Calculated properties

## a-SiO₂ (4.1 F/nm²), etch step (*O)2SiF2 + HF(g) + H2O(g) → (*O)SiF3 + *OH + H2O(g) (HF breaking the Si-O back bond, with H2O as the proton's relay; once the site has reacted with 1 HF), at the Si atom initially bonded to two F (1.56, 1.57 Å) and two O (1.60, 1.60 Å), 1.60 Å bond cleaved, 1.45 nm² surface cell
r²SCAN+rVV10 results
remark: one patch of a glass that a learned potential made; one site of one small amorphous model; the surface is metastable, as it has a lower form
newly formed Si–F bond distance in the product state: 1.56 Å
newly formed O–H bond distance in the product state: 0.97 Å

## Si(100)-(2×1), with one H on each dimer atom, etch step (*Si)2(*SiH)SiF + F(g) → (*Si)(*SiH)SiF2 + *Si• (F• breaking the Si-Si back bond), 1.18 nm² cell
r²SCAN+rVV10 results
d(Si–F) of the new bond in the product: 1.60 Å

## amorphous Si₂N₂O terminated with 1.7 NH₂, 3.4 OH and 3.4 NH groups per nm², etch step (*N)(*O)2Si(NH2) + HF(g) → (*N)(*O)SiF(NH2) + *OH (HF breaking the Si-O back bond), at the Si atom initially bonded to two O (1.63, 1.64 Å) and two N (1.71, 1.72 Å), 1.63 Å bond cleaved, 1.18 nm² surface cell
r²SCAN+rVV10 results
remark: its edge-sharing tetrahedra may be unusually reactive; one patch of a glass that a learned potential made; one site of one small amorphous model; the surface is metastable, as it has a lower form
newly formed Si–F bond distance in the product state: 1.59 Å
newly formed O–H bond distance in the product state: 0.97 Å